AuBS2 (space group I-42d, tetragonal) / DFT-PBEsol / average electron effective mass: 0.23 mₑ